DFT results

GGA-PBEsol gives ZnWN₂ (zinc tungsten nitride) (No. 194) (remark: doubtful: the gap is so narrow that the bands may be inverted) an electron effective mass m* of 0.44 m_e.

MS1 gives BaPtTeO6 (P312) an electron effective mass m* of 1.24 m_e.